With PBEsol ΔSCF on r²SCAN+rVV10 geometries, we obtain for an O atom (bonded to H and C, and to Al of the surface) of intact adsorbed EtOH on bare, unpassivated (110) NiAl (adsorption density 1.08 nm⁻²) (remark: not checked against measurements) a core-level O 1s binding-energy shift (relative to O bonded to H and C in gaseous EtOH, after adding the adsorbate-free surface's work function) of -0.13 eV.
Calculations on the reaction HCOO* → CO2* + H* on Ru(0001) with r²SCAN+rVV10//rev-vdW-DF2 (remark: not checked against measurements) yield a ΔrE for separately adsorbed species of 0.12 eV.
Calculations on the reaction GeCl4 → GeCl3* + Cl* on Si(100)-(2×1), with one H on each dimer atom (1.18 nm² cell, gas at 10 Pa) with transition-state theory on optB88-vdW//r²SCAN+rVV10 (remark: r2SCAN+rVV10 missed its lab check on sticking probabilities; with estimated vibrations) yield a base-10 logarithm of the unimolecular rate constant from the adsorbed state in s⁻¹ at 250 °C of -7.6.
Calculations on magnesium substituting for silicon next to oxygen substituting for nitrogen in beta-Si3N4 (minimum-energy configuration at every charge state) with DD-r²SCAN (remark: the supercell may bias an open shell's anisotropy; not checked against measurements) yield a dE_f/dε for biaxial strain in the (001) plane, tension positive, q = 0 of -226 meV/%, a strain derivative of the defect formation energy for uniaxial stress along [100] (tensile strain positive), charge state 0, minimum over defect orientations of -80 meV/% and a dE_f/dε for uniaxial stress ∥ [100] (ε > 0 in tension, q = 0, max. over orientations) of -55 meV/%.
Calculations on Al(CH3)ClI adsorbed on the Al/Sc-terminated Al3Sc(111) surface with optB88-vdW//rev-vdW-DF2 (remark: the same calculation in rev-vdW-DF2 missed its lab check; some starts fell apart, so it may be short-lived) yield a ΔE_ads (negative for stable adsorption) of -2.10 eV and a formation energy relative to Al(s), CH4(g), HCl(g), HI(g) and H2(g) of -3.75 eV.
Calculations on initially bare Ge(100), with buckled dimers (p(2×2)), after adsorbing 12.5 N per nm² (1.28 nm² cell) with r²SCAN+rVV10 (remark: a rebuilt layer, which a real surface needn't reach; from a provisional projection) yield a mean ICOHP per N-Ge bond, added N with 3 Ge neighbors of -6.81 eV and an average covalent bond order ICOBI between N and Ge for newly added N bonded to 3 Ge of 0.86.
With unimolecular rate theory on ωB97M-V//PBE0-D3(BJ), we obtain for gaseous TaF5 (10 Pa in N2 diluent (100 Pa)) (remark: this method missed its lab check on main-group rates; faster routes may be missing) a common logarithm of the upper bound to the total one-step unimolecular thermal decomposition rate in s⁻¹ at 100 °C of -64.2, a common logarithm of the upper bound to the total one-step unimolecular thermal decomposition rate in s⁻¹ at 200 °C of -45.5, a common logarithm of the upper bound to the total one-step unimolecular thermal decomposition rate in s⁻¹ at 300 °C of -34.5 and a common logarithm of the upper bound to the total one-step unimolecular thermal decomposition rate in s⁻¹ at 400 °C of -26.7.
Calculations on SiH3OC(CH3)(CHC(CH3)(O)) adsorbed on Si-terminated PtSi(011) (axes b < a < c) with detailed balance with unit sticking on r²SCAN+rVV10//rev-vdW-DF2 (remark: the same calculation in rev-vdW-DF2 missed its lab check on binding energies; a lower, chelated state may have been missed) yield a log10 k_des(200 °C) in s⁻¹ of -11.8, a log10 k_des(300 °C) in s⁻¹ of -6.4 and a log10 k_des(400 °C) in s⁻¹ of -2.7.
With RPBE//r²SCAN+rVV10, we obtain for the etch reaction ZnO(s) + 2 HCl(g) + 2 NMe3(g) → ZnCl2(NMe3)2(g) + H2O(g) of bulk ZnO in P63mc (remark: only r2SCAN+rVV10 has a lab check's verdict) a ΔE_rxn per atom removed (overall reaction) of -1.78 eV.
Calculations on surface-bound AlCl on the (110) facet of tungsten (lateral cell area: 1.14 nm²) with r²SCAN+rVV10//rev-vdW-DF2 (remark: not checked against measurements; at best metastable in rev-vdW-DF2; a forced packing, past saturation) yield a mean energy of adsorption per adsorbed species at 14.1 nm⁻² (more negative = stronger binding, zero = unbound) of -2.52 eV.
Calculations on one Ne atom on free-standing pristine graphene (at the transition state for passing through) with r²SCAN+rVV10 (remark: bonds of the sheet break open) yield a highest harmonic normal-mode frequency of the guest with all host atoms fixed of 672 cm⁻¹, a 2nd highest harmonic normal-mode frequency of the guest with all host atoms fixed of 325 cm⁻¹ and an imaginary frequency along the path in the rigid-sheet approximation of 323 cm⁻¹.
Calculations on an interstitial hydrogen atom in zircon-type HfSiO4 (charge 0, spin 1/2, about C2 symmetry, nucleus: Hf with 8 O at 2.11 to 2.26 Å, 3.23 Å from the atom with the most spin, mean of 2 alike) with HSE06 (remark: this charge is never the stable one; the isotropic part lacks core polarization) yield an isotropic hyperfine coupling constant of ¹⁷⁷Hf of -2.77 MHz and a ¹⁷⁷Hf dipolar HFC A_dip (A∥ = A_iso + 2A_dip) of 0.20 MHz.
Calculations on the gas-phase ion-pair formation e⁻ + chd → C6H7⁺ (SMILES [CH]1C=CC=CC1) + H⁻ + e⁻ (parent molecule: 1,3-cyclohexadiene) with PBE0-D3(BJ)//ωB97X-D3(BJ) (remark: not checked against measurements) yield a thermochemical threshold at 0 K of 9.13 eV.
Calculations on the band of the Al-F stretch of F bonded to Al (one mode per cell) on AlN(10-10), with one F on each top Al and one H on each top N (A_cell = 0.9 nm²) with rev-vdW-DF2 yield a harmonic wavenumber of 814 cm⁻¹.
With r2SCAN, we obtain for an O atom (bonded to 1 In and 2 Ga; 3.28 Å from the defect) at an O vacancy (charge +2; the missing O was bonded to 2 In and 1 Zn; nearest metals In at 2.3 Å, In at 2.6 Å, Zn at 2.8 Å, Ga at 2.9 Å and Ga at 3.4 Å) in a-InGaZnO (In:Ga:Zn = 3:2:1) (remark: not checked against measurements; a learned potential made the glass; without the cell's charged background, about 0.2 eV higher per unit of positive charge; with the core hole its sign may differ) an O 1s binding energy shift in the initial-state approximation, relative to the O mean in the pristine film of 0.67 eV and an initial-state chemical shift of the O 1s XPS binding energy from the same atom's defect-free value of 0.21 eV.
With LAK on r²SCAN geometries, we obtain for an O atom (bonded to 2 In and 1 Zn at 1.88 to 2.10 Å) in amorphous InGaZnO4 of low density (4.75 g/cm³) (defect-free, quenched sample 4) (remark: such values missed their lab check; a learned potential made the glass) a ¹⁷O QCC (C_Q) of 4.96 MHz.
Calculations on gaseous CH3Cl with PBE0-D3(BJ) yield an electric dipole moment of 1.90 D, an ε_HOMO of -8.47 eV, a computed energy difference between the LUMO and the HOMO of 8.24 eV, an E_ZPE of 99.3 kJ mol⁻¹, a standard entropy S° at 298 K of 234 J/(mol K) and a wavenumber of the strongest IR-active mode in the harmonic approximation of 755 cm⁻¹.
Calculations on the reaction C5H5* → C5H4* + H* (ligand's decomposition on a metal; following CpH → C5H5* + H) on bare Rh(111) (0.99 nm² cell) with rev-vdW-DF2//r²SCAN+rVV10 (remark: its electronic state is in doubt; r2SCAN+rVV10's magnetism here may be an artefact) yield an activation energy Ea of 1.13 eV and a reverse activation energy of 0.45 eV.
Calculations on Hf(OMe)4 adsorbed on bare β-Mo2N(001) (molecular adsorbate, areal density 0.69 nm⁻²) with rev-vdW-DF2 (remark: the surface is metastable, as it has a lower form) yield a closest bonding distance of adsorbate O to surface Mo of 2.16 angstrom.
Calculations on non-polar orthorhombic (Pbcn) HfO2 with Mg on 3.12% of the cation sites and compensating vacancies on 1.56% of the O sites (clamped to the polar phase's (001) plane at -1% biaxial strain, in its own lowest orientation, one quasi-random Hf31MgO63 cell) with r²SCAN+rVV10 yield a volume per cation site of 36.25 Å3 and a (σxx + σyy)/2 with z along the plane normal, tensile positive of 0.6 GPa.
With B2GP-PLYP-D3(BJ)//ωB97X-D3(BJ), we obtain for the gas-phase dissociative electron attachment e⁻ + InMe(iBu) → InMe⁻ + iBu (remark: not checked against measurements) a thermochemical threshold at 0 K of 0.81 eV.
With PBE0-D3(BJ), we obtain for the gas-phase reaction Ru(EtCp)Et(CO)2 + SiH4 → Ru(EtCp)H(CO)2 + SiH3Et (remark: not checked against measurements) a reaction enthalpy at 298 K of -66.3 kJ mol⁻¹ and a reaction entropy ΔSr (298 K, 1 bar) of 37 J/(mol K).
With r²SCAN on r²SCAN+rVV10 geometries, we obtain for a slab model of the tetragonal Hf0.5Zr0.5O2 (112) surface (P42/nmc, free-standing, 7 cation layers) (indices in the a, b, c = 3.6, 3.6, 5.2 Å setting, Hf/Zr alternating plane by plane, adsorbate-free) (remark: not checked against measurements) an energy of the parent bulk crystal relative to the bulk monoclinic (P21/c) phase of 114.1 meV per cation.
Calculations on the reaction MoH2(Cp)* → MoH(Cp)* + H* on Si-terminated Mo3Si(110) with r²SCAN+rVV10//rev-vdW-DF2 (remark: the same calculation in rev-vdW-DF2 missed its lab check) yield an activation energy from the adsorbed reactant of 0.16 eV.